DFT results

Calculations on YPtCuGa2 (P4/nmm) with r2SCAN yield a maximum ρλ over the transport axes of 18.4 ×10⁻¹⁶ Ω m².

With r2SCAN, we obtain for Ir-193 Moessbauer spectrometry of La2RuIr3P4 (No. 115) a mean isomer shift δ with respect to metallic iridium of 0.12 mm/s.

Calculations on EuLuAuTe3 (No. 11) with r2SCAN+rVV10 yield a magnetisation μ_0M of 0.47 T and a spin polarisation at the Fermi level of 84 %.

Calculations on RhNb3(PO4)6 (No. 146) with r2SCAN yield a shortest P–O bond length of 1.49 Å, a shortest Nb–O bond length of 1.94 Å and a shortest Rh–O bond length of 2.00 Å.

With r2SCAN, we obtain for Pd7Cu4Ag (No. 12) a real dielectric function ε_1(633 nm) of -10 and an imaginary part of the dielectric function at 633 nm of 18.

Calculations on Cr2S2IBr (Pmm2) with r2SCAN+rVV10 yield an energy above the ground-state hull of 9 meV/atom, a cohesive energy per atom of 3.73 eV/atom, a volumetric mass density of 4.34 g cm⁻³ and an E_form (SOC) of -0.959 eV/atom.

Calculations on KSn2VF8 (No. 2) with r2SCAN+U+rVV10 yield a magnetic moment of 0.17 μB/atom.

Calculations on La6Ir2Se3S (No. 12) with r2SCAN+rVV10 yield a lightness (L*) of 58, an a* coordinate in CIELAB color space of -4, a colour coordinate b* of -14 and a C*_ab of 14.

Calculations on K2AgCdBr5 (No. 36) with r2SCAN+rVV10 yield a number of 3p electrons per potassium atom in filled states of 6.0, a potassium 3p band centre (filled states only, valence band top at zero) of -12.21 eV, a number of 4d electrons per silver atom in filled states of 9.9, a silver 4d band centre (filled states only, valence band top at zero) of -1.96 eV, a number of 4d electrons per cadmium atom in filled states of 10 and a cadmium 4d band centre (filled states only, valence band top at zero) of -7.70 eV.

Calculations on CaLaPdSn2 (C2/m) with r2SCAN yield an average net Bader charge per Ca atom of 1.38 e, an average net Bader charge per La atom of 1.46 e, an average net Bader charge per Pd atom of -1.07 e and an average net Bader charge per Sn atom of -0.88 e.

Calculations on ottemannite Sn2S3 (Pnma) with r2SCAN+rVV10 yield an electron effective mass for density of states calculations of 2.2 m₀, an effective conduction band density of states (300 K) of 8.4e+19 cm^-3, a gap to the next-higher conduction band of 0.00 eV, an effective mass of holes of 0.88 m₀, a valence band DOS mass of 1.5 m₀ and an effective density of states in the valence band at room temperature of 4.5e+19 cm^-3.

Calculations on NaClF6 (No. 12) with r2SCAN+rVV10 shifted to the HSE06 gap yield a lowest photon energy with direct absorption coefficient α_dir ≥ 1 μm⁻¹ of 4.14 eV, a calculated blueshift of the absorption onset from the bandgap of 0.03 eV, a lowest photon energy with direct absorption coefficient α_dir ≥ 10 μm⁻¹ of 4.18 eV, an absorption coefficient at 589 nm from direct transitions of 0.00 per μm and an ideal solar cell efficiency η (thickness L = 0.5 μm, direct absorption) of 0.0 %.

Calculations on Ru2VIn (No. 123) with r2SCAN yield an average net Bader charge per Ru atom of -0.84 e, an average net Bader charge per V atom of 1.22 e and an average net Bader charge per In atom of 0.47 e.

Calculations on CsNa4Hg3F12 (No. 204) with r2SCAN yield an E_f of -2.23 eV/atom.

With r2SCAN, we obtain for Mg3Rh2Ag (No. 65) a ħω_p of 4.87 eV, a r.m.s. Fermi speed of 8.51 ×10⁵ m/s, a ρ_0λ product of 18.9 ×10⁻¹⁶ Ω m², a minimum unscreened plasma frequency of 4.14 eV, a Drude plasma energy (maximum over directions) of 5.32 eV and an electrical resistivity times electron mean free path (ρ·λ) for transport along the best axis of 17.0 ×10⁻¹⁶ Ω m².

Calculations on Ta4W3Rh (No. 47) with r2SCAN yield an ε_2 at 0.5 eV excluding the intraband (Drude) term of 82, an ε_2 at 0.75 eV excluding the intraband (Drude) term of 54, an ε_2 at 1 eV excluding the intraband (Drude) term of 47, an ε_2 at 1.25 eV excluding the intraband (Drude) term of 44, an ε_2 at 1.5 eV excluding the intraband (Drude) term of 40 and an ε_2 at 2 eV excluding the intraband (Drude) term of 27.